Simulation summary

At the r2SCAN level, Ga₂Ni₆B (#225) shows a mean Bader atomic volume of nickel of 11.1 Å3, a mean Bader atomic volume of gallium of 11.8 Å3 and a mean Bader atomic volume of boron of 6.3 Å3.
According to r2SCAN, Ru₂MnV (#225) has a mean atomic volume of 13.4 Å^3/atom.
According to r2SCAN, PaLiKS₃ (#63) has a calculated minimum direct band gap of 0.84 eV and a calculated energy gap including spin-orbit interaction of 0.68 eV.
According to r2SCAN+U, FeTi₄P₆O₂₄ (#5) has a μ_Fe of 3.55 μB.
At the r2SCAN level, RhSbS (#29) shows a Rh 4d orbital occupancy per atom of 8.2, an occupied Rh 4d band centre relative to the VBM of -2.33 eV, a Sb 5s orbital occupancy per atom of 1.6, an occupied Sb 5s band centre relative to the VBM of -9.09 eV, a Sb 5p orbital occupancy per atom of 3.0 and an occupied Sb 5p band centre relative to the VBM of -3.32 eV.
At the r2SCAN level, TaLi₃O₄ (#31) shows an effective mass of electrons of 0.71 m_0.
According to r2SCAN, Ni4Pd5 (I4/mmm) has a calculated bandgap energy of 0.00 eV.
According to r2SCAN, ZnTeO₄ (#15) has a Zn 3d orbital occupancy per atom of 9.9, an occupied Zn 3d band centre relative to the VBM of -4.02 eV, a Te 5s orbital occupancy per atom of 0.7, an occupied Te 5s band centre relative to the VBM of -9.81 eV, a Te 5p orbital occupancy per atom of 1.3 and an occupied Te 5p band centre relative to the VBM of -5.52 eV.
At the r2SCAN level, ordered LaGa₀.₁₂₅Al₀.₈₇₅O₃ (#221) shows a mean Bader atomic volume of lanthanum of 16.7 Å3, a mean Bader atomic volume of gallium of 6.2 Å3, a mean Bader atomic volume of aluminum of 3.0 Å3 and a mean Bader atomic volume of oxygen of 11.6 Å3.
According to r2SCAN, Au₁₀Pd₂La (#69) has an ε_2 at 0.5 eV excluding the intraband (Drude) term of 70, an ε_2 at 0.75 eV excluding the intraband (Drude) term of 61, an ε_2 at 1 eV excluding the intraband (Drude) term of 38, an ε_2 at 1.25 eV excluding the intraband (Drude) term of 26, an ε_2 at 1.5 eV excluding the intraband (Drude) term of 20 and an ε_2 at 2 eV excluding the intraband (Drude) term of 18.
According to r2SCAN, Mn₂CaC₂ (#70) has a mean Bader atomic volume of calcium of 12.4 Å3, a mean Bader atomic volume of manganese of 10.3 Å3 and a mean Bader atomic volume of carbon of 13.8 Å3.
At the HSE06 level, FeBiSr₂O₆ (#225) shows a largest sphere-integrated Fe moment magnitude of 3.97 μB.
According to HSE06, C13H10CuN2O6 (P-1) has a calculated minimum direct band gap of 3.57 eV.
According to r2SCAN+rVV10, RaTl₂O₂ (#166) has a minimum Tl–O interatomic distance of 2.63 Å and a minimum Ra–O interatomic distance of 2.75 Å.
At the r2SCAN+U+rVV10 level, CrCuTlCl₆ (#5) shows a calculated bandgap energy of 0.77 eV.
At the r2SCAN level, AlNi₉Hf₂ (#123) shows a density of states at the Fermi energy including spin-orbit interaction of 0.38 per eV per atom and a binding energy per atom relative to free atoms (SOC included) of 5.20 eV/atom.
At the r2SCAN level, BiScOsO6 (P-31c) shows a magnetization of 0.20 T and a degree of spin polarisation at the Fermi energy of 100 %.
At the r2SCAN level, V₂Mg₃O₈ (#64) shows an elastic tensor component C44 of 64.0 GPa, an elastic tensor component C55 of 82.2 GPa and an elastic tensor component C66 of 65.0 GPa.
At the r2SCAN level, Cr₃P (#223) shows an ε_2 at 3 eV excluding the intraband (Drude) term of 25 and an ε_2 at 5 eV excluding the intraband (Drude) term of 7.1.
According to r2SCAN, antimony-121 Mössbauer spectra of BiPt₄La₂Sb₃ (#115) has a mean isomer shift δ with respect to InSb of 1.23 mm/s.
At the r2SCAN level, GaRu₃Y₂ (#166) shows a real part of the relative permittivity at 633 nm of -7.5 and an absorptive part ε_2 of the complex permittivity for 633 nm light of 22.
According to r2SCAN+rVV10, SrAsS₃ (#14) has an elastic tensor component C11 of 45.9 GPa, an elastic tensor component C12 of 24.3 GPa, an elastic tensor component C13 of 24.0 GPa, an elastic tensor component C22 of 50.3 GPa, an elastic tensor component C23 of 27.1 GPa and an elastic tensor component C33 of 52.3 GPa.
According to r2SCAN, Ga₄PtSc₅ (#123) has a plasma frequency of 3.29 eV, a square root of the mean-square Fermi velocity of 4.74 ×10⁵ m/s, an interconnect figure of merit ρλ of 23.1 ×10⁻¹⁶ Ω m², an ω_p,min of 2.29 eV, a max. plasma freq. of 3.69 eV and a ρλ product along the best axis of 18.7 ×10⁻¹⁶ Ω m².
According to r2SCAN, TaFe₂Ge (#225) has a minimum Fe–Ge interatomic distance of 2.57 Å and a minimum Fe–Ta interatomic distance of 2.57 Å.
At the r2SCAN level, RuNi₂Sc₈ (#12) shows a magnitude of e²qQ/h at the Ru site of 53.7 MHz and a highest NQR transition frequency for Ru of 15.9 MHz.
At the r2SCAN level, AlFe₄Zr (#216) shows a log-log slope of magnetic moment versus volume of 1.58 and a bulk modulus of 127 GPa.
According to r2SCAN+rVV10, C₁₃H₁₇NO₃S₃ (#2) has a C 2p orbital occupancy per atom of 2.9, an occupied C 2p band centre relative to the VBM of -5.63 eV, a H 1s orbital occupancy per atom of 0.7, an occupied H 1s band centre relative to the VBM of -6.24 eV, an O 2p orbital occupancy per atom of 4.8 and an occupied O 2p band centre relative to the VBM of -4.66 eV.
At the r2SCAN+rVV10 level, UCuCl₆ (#8) shows a net magnetic moment μ of 0.00 Bohr magnetons per atom.
At the r2SCAN+U level, GaFeTeO₆ (#163) shows a Pugh's ductility index (B/G) of 1.93, a longitudinal elastic wave velocity (v_l) of 7.23 km/s, a shear wave velocity of 4.00 km/s, an average speed of sound of 4.46 km/s, a T_Debye of 605 K and a minimum lattice thermal conductivity of 1.8 W/m-K.
According to r2SCAN, Cu(CO)(HSO₄) (#14) has a r2SCAN band gap without spin-orbit coupling of 3.65 eV.
According to r2SCAN+rVV10, NpBaK₂Te₄ (#10) has an avg. Bader charge (K) of 0.80 e, an avg. Bader charge (Ba) of 1.38 e, an avg. Bader charge (Np) of 1.76 e and an avg. Bader charge (Te) of -1.18 e.
According to r2SCAN+rVV10 shifted to the HSE06 gap, AuTlPSe₂S (#12) has a principal refractive index at 589 nm (axis inclined 43° to c) of 3.03, a refractive index at 589 nm for light polarized at 11° to a of 3.09 and an index of refraction along b at a wavelength of 589 nm of 3.15.